DFT results

## SrPtIn2 in Cmcm, r2SCAN structure, axes a < c < b
PBEsol results
ballistic-limit conductance per cross-sectional area, current crossing the (001) plane: 0.477 ×10¹⁵ S/m²
ballistic-limit conductance per cross-sectional area, current crossing the (100) plane: 0.421 ×10¹⁵ S/m²
ballistic-limit conductance per cross-sectional area, current crossing the (010) plane: 0.330 ×10¹⁵ S/m²
ballistic-limit conductance per cross-sectional area, current crossing the (110) plane: 0.411 ×10¹⁵ S/m²
ballistic-limit conductance per cross-sectional area, current crossing the (101) plane: 0.427 ×10¹⁵ S/m²
ballistic-limit conductance per cross-sectional area, current crossing the (011) plane: 0.455 ×10¹⁵ S/m²

## aqueous Si-Si cleavage reaction between HF and the Si(SiH3)2(OH)-SiH3 cluster model of silicon, associative pathway, 4 additional explicit waters, etchant concentration 1 mol/L
PBE0-D3(BJ)/SMD//B3LYP-D4 results
remark: this method missed its lab check
Gibbs free energy of association of the separated reactants into the reactant complex at 25 °C: 19.8 kJ mol⁻¹
activation free energy from the separated reactants to the first transition state (Si–F bond formation) at 25 °C: 71.5 kJ mol⁻¹
free-energy difference at 25 °C (first intermediate, an adduct, minus separated reactants): 63.8 kJ mol⁻¹
Gibbs free energy of TS2 (Si–Si bond cleavage) relative to the separated reactants at 25 °C: 94.5 kJ mol⁻¹
ΔG of the second intermediate vs. separated reactants (bond broken, new group bound to the center, 25 °C): 83.6 kJ mol⁻¹
relative Gibbs energy of the third transition state (hydrogen transfer, 25 °C, separated reactants = 0): 83.4 kJ mol⁻¹

## Cu2O(100) with 5.6 bridging OH per nm² (a model of copper's native oxide), reaction BuPO3H2 → O2P(OH)Bu* + H* (by O-H scission; BuPO3H2 = butylphosphonic acid), 1.43 nm² cell, gas at 10 Pa
transition-state theory on optB88-vdW//r2SCAN+rVV10 results
remark: r2SCAN+rVV10 missed its lab check on sticking probabilities; a lower path may exist; the product can fall back, so it assumes a further step that takes 1 s; with estimated vibrations
log10 of the net rate per site in s⁻¹ at 150 °C, ignoring competing reactions: 0.4
log10 of the net rate per site in s⁻¹ at 250 °C, ignoring competing reactions: -1.5
log10 of the net rate per site in s⁻¹ at 350 °C, ignoring competing reactions: -4.0
log10 of the net rate per site in s⁻¹ at 450 °C, ignoring competing reactions: -5.7

## SiI2/IrSi(011), Si-terminated, axes b < a < c
rev-vdW-DF2 results
shortest adsorbate-to-substrate Si–Ir bond distance: 2.33 Å
shortest adsorbate-to-substrate I–Si bond distance: 2.75 Å
r_max(I–Si), adsorbate-internal bonds: 2.68 Å

## Mo-doped polar orthorhombic (Pca2_1) HfO2 with Mo on 12.5% of the cation sites and compensating vacancies on 6.25% of the cation sites, mechanically free, single SQS configuration Hf26Mo4O64, uniform polarization flip, spacer layers turn polar and polar layers turn into spacers
r2SCAN+rVV10 results
volume per cation site at the transition state: 34.88 Å^3
calculated bandgap energy (at the transition state): 2.62 eV

## gas-phase reaction Ir(CO)3 → Ir(CO)2 + CO
PBE0-D3(BJ) results
remark: not checked against measurements; spin-orbit coupling is treated only roughly
bond dissociation enthalpy at 298 K: 156.9 kJ mol⁻¹
reaction entropy at a temperature of 298 K and a pressure of 1 bar: 131 J/(mol K)

## gas-phase reaction FeI2 → FeI + I
PBE0-D3(BJ) results
R(Fe-I_LG) in the reactant, LG = leaving group: 2.472 Å
cumulative Wiberg-Mayer bond order of the leaving ligand to the remaining fragment: 0.71
relaxed force constant of the bond that breaks: 168 N/m
net Bader charge on the leaving group in the reactant: -0.52 e
ΔE_elec for dissociation into unrelaxed fragments: 366 kJ mol⁻¹

## Xe + Lu system (two neutral atoms in free space), most stable electronic state found, E = 0 for the dissociated atoms
scalar-relativistic Hartree-Fock results
remark: not checked against measurements
pair potential V(r) at r = 0.4 Å: 8307.9 eV
pair potential V(r) at r = 0.45 Å: 5715.5 eV
pair potential V(r) at r = 0.5 Å: 4063.3 eV
pair potential V(r) at r = 0.6 Å: 2210.7 eV
pair potential V(r) at r = 0.7 Å: 1265.6 eV
pair potential V(r) at r = 0.8 Å: 753.3 eV

## the gas-phase ion-pair formation e⁻ + TiHF3 → TiHF2⁺ + F⁻ + e⁻
B2GP-PLYP-D3(BJ)//ωB97X-D3(BJ) results
remark: not checked against measurements
thermochemical reaction threshold ΔE(0 K): 11.57 eV

## AbbA-BccB-CaaC-stacked 3-layer GaS, site letters run upward through the stack, cations lowercase and anions uppercase
optB86b-vdW results
remark: not checked against measurements
fixed lattice constant (a = a_monolayer): 3.592 Å
interlayer E_bind (per interface): 19.22 meV Å⁻²
electrostatic potential difference (vacuum above minus vacuum below): -31.2 mV
out-of-plane polarization P_2D (positive upward): -0.276 pC/m

## freestanding (100)-oriented HfO2 thin film 6 cation layers thick, cut from the ferroelectric orthorhombic Pca2_1 phase, polar axis c, 1×2 cell, bare, doped with 2 Al for Hf and 1 O vacancy per 51 Å² cell, dopants in the middle layers
LDA on r2SCAN+rVV10 geometries results
remark: not checked against measurements; the doped film is only metastable
E_sol(Al) w.r.t. α-Al₂O₃ and monoclinic HfO2: 1.317 eV per Al
vacuum-level step change abs(ΔE_vac(doped) − ΔE_vac(undoped)): 0.31 eV

## reaction of H3PO4 with Si(OSiH3)2Cl–OSiH3 (model compound for SiO2) that cleaves the Si–O linkage in aqueous solution, associative pathway, 3 additional explicit waters, etchant concentration 1 mol/L
ωB97M-V/C-PCM//B3LYP-D4 results
remark: this method missed its lab check
Gibbs free energy of association of the separated reactants into the reactant complex at 25 °C: 36.9 kJ mol⁻¹
activation free energy from the separated reactants to the first transition state (Si–O bond formation) at 25 °C: 53.3 kJ mol⁻¹
Gibbs energy of the addition intermediate at 25 °C measured from the isolated reactants: 52.5 kJ mol⁻¹
Gibbs free energy of TS2 (Si–O bond cleavage with H transfer) relative to the separated reactants at 25 °C: 83.4 kJ mol⁻¹
G(product complex) − G(separated reactants) at 25 °C: 53.1 kJ mol⁻¹